Simulation summary

OH-terminated amorphous Ta₂O₅ (4.7 OH nm⁻²), surface O atom (bonded to H and Ta, and to Al of the adsorbate; 0.7 Å below the adsorbate-free surface's top heavy atom; one of 2 alike) beside the adsorbed product of the step O-H* + O-AlMe(OiPr)* → (O)2Al(OiPr)* + CH4 (earlier: AlMe2(OiPr) monomer binds at O-H and loses Me as CH4), coverage 0.79 per nm²; r2SCAN+rVV10 (remark: one small patch, and a learned potential made the glass; the surface is metastable, as it has a lower form; the product may have lower forms); O–H bond length 0.96 Å; O–Ta bond length 2.21 Å; oxygen–aluminum bond distance to the adsorbate 1.80 Å
(100) surface of LiF, ligand transfer F* + NbCl5 → Cl* + NbFCl4, which hands Cl to a top Li atom (originally bonded to 5 F), 1.18 nm² cell; transition-state theory on ωB97M-V//r2SCAN+rVV10 (remark: r2SCAN+rVV10 missed its lab check on barriers; a higher saddle may lie on the way; a lower path may exist; the products lie above the transition state); log10 of the reaction rate per free site (s⁻¹) from the gas at 1 Torr and 250 °C 4.2; log10 of the reaction rate per free site (s⁻¹) from the gas at 1 Torr and 350 °C 3.6; log10 of the kinetic constant in s⁻¹ for the adsorbed molecule passing over the barrier at 150 °C 3.2; log10 of the kinetic constant in s⁻¹ for the adsorbed molecule passing over the barrier at 250 °C 5.0; log10 of the kinetic constant in s⁻¹ for the adsorbed molecule passing over the barrier at 350 °C 6.2
fluorinated monoclinic HfO2(-111), with 18.3 F per nm², ligand transfer F* + AlCl(CH3)2 → Cl* + AlF(CH3)2, which hands Cl to a top Hf atom (originally bonded to 5 F and 3 O), 1.31 nm² cell; r2SCAN+rVV10 (remark: not checked against measurements; the starting site has a lower form; the surface is metastable, as it has a lower form); energy of the most strongly bound state found relative to the separated reactants -1.73 eV
orthorhombic iridium monosilicide (IrSi) (Pnma), bromine in an interstitial position, another low site, Br next to 4 Ir and 5 Si, host Si/Ir displaced off the lattice sites, 1.07 Å from the nearest ideal Ir site; PBEsol on rescaled r2SCAN geometries (remark: not checked against measurements; the lowest interstitial has a host atom off its site, which may take a high barrier to reach; the small cell strains the interstitial, raising its energy); energy relative to the most stable r2SCAN site (Br with 6 Ir and 3 Si neighbors, host Si displaced off the lattice sites) excluding zero-point energy -0.23 eV